First-principles data

formula & space group & system & theory & remark & result \\
\hline
Cl2 I1 P1 Zn3 & Pm & - & DFT (r2SCAN) & - & static dielectric constant 8.6 \\
Al3 Ca3 In2 Zn1 & P-62m & - & optB88-vdW & - & calculated Eg 0.00 eV \\
Cr1 Ta4 & R-3m & in the unit cell of V4Cr & DFT (r2SCAN) & - & softest optical mode frequency at q = 0 (negative if unstable) 175.1 1/cm \\
Ge4 Ir3 Pt1 & P4/mmm & - & DFT-PBEsol & - & volume per atom 14.6 Å³/atom \\
Sc1 Zr4 & I4/m & - & DFT (r2SCAN) & doubtful & e-ph resistivity at 300 K (I ∥ ab) 83.28 uOhm cm; phonon resistivity ρph parallel to c at T = 300 K 79.46 uOhm cm; electron-phonon coupling strength λ 1.354; electron mean free path (EMFP) at 300 K 1.352 nm \\
Rb2LuAgCl6 & Fm-3m & - & DFT-PBEsol & - & volume per atom 28.3 Å³/atom \\
Al1 As1 Ga1 Sb1 & Pmm2 & (001)-plane biaxial strain: -2.4% & DFT (r2SCAN) & - & E_strain 10.10 meV per atom; average in-plane normal stress (+ tensile, − compressive) -2.681 GPa \\
ZnCd3Te4 & R3m & - & PET-OMAD-S+D3(BJ) (machine-learned potential) & without LO-TO splitting & maximum zone-center phonon frequency (no LO-TO splitting) 193 1/cm \\
Ni1 Pt1 W1 & I4mm & - & MACE-MPA-0 (machine-learned potential) & - & bulk modulus B 243 GPa \\
Sr5Sb2OTe & P4/mmm & - & SevenNet-0 (machine-learned potential) & - & bulk modulus B 37 GPa \\
Fr1 Li3 S2 & P-3m1 & (10-10)-plane biaxial strain: +1% & DFT (r2SCAN) & - & volume per atom 34.1 Å³/atom \\
Mo2 S5 Te1 W1 & P3m1 & (0001)-plane biaxial strain: +1% & rVV10 & - & E_strain 2.678 meV per atom; average in-plane normal stress (+ tensile, − compressive) 2.192 GPa \\
ordered In0.2Al0.8P & R3m & (0001)-plane biaxial strain: +1% & PET-OMAD-S (machine-learned potential) & - & average lattice thermal conductivity at 300 K 29.99 W/m-K; lattice thermal conductivity perpendicular to the c axis at 300 K 38.54 W/m-K; direction-averaged lattice contribution to the thermal conductivity at 300 K with every element isotopically pure 30.03 W/m-K \\
AuNi2Sn & P4/mmm & - & PBEsol+DMFT & - & largest paramagnetic-state d-shell local moment at long times 0.074 Bohr magnetons; largest equal-time local magnetic moment of any d shell 0.956 Bohr magnetons; quasiparticle mass enhancement 1.364 \\
Ga2 Ge2 S1 Te1 & P2/m & - & rVV10 & - & volume per atom 26.3 Å³/atom \\
CaAg5 & F-43m & - & vdW-DF-cx & without LO-TO splitting & maximum zone-center phonon frequency (no LO-TO splitting) 274 1/cm \\
Au1 Mg1 Se4 Zn2 & I-42m & - & DFT (r2SCAN) & - & N(E) within ~0.2 eV of EF 0.599 states/eV per atom \\
La1 Na1 Te2 & R-3m & - & hybrid DFT (HSE06) & - & conduction-band effective mass 0.45 m_e \\
KCP & Cc & - & DFT (LDA) & doubtful & hole effective mass (harmonic mean over directions) 6.497 m_e \\
As1 Cu3 K1 P1 Rb2 & R3m & - & DFT-PBEsol & - & calculated Eg 1.31 eV \\
aluminum vanadate (AlVO4) & F-43m & (001)-plane biaxial strain: -1% & DD-RSH-CAM & - & calculated minimum vertical band gap 8.490 eV \\
N1 Sc2 Zr1 & Immm & - & DFT (r2SCAN) & - & softest optical mode frequency at q = 0 (negative if unstable) 164.8 1/cm \\
perovskite Ti3AlC & - & +2.4% biaxial strain parallel to (001), zero out-of-plane strain & WC & - & softest optical mode frequency at q = 0 (negative if unstable) 213.6 1/cm \\
B2AsSb & P-4m2 & -2.25% uniaxial strain along [001] & PBEsol+D3 & - & volume per atom 15.6 Å³/atom \\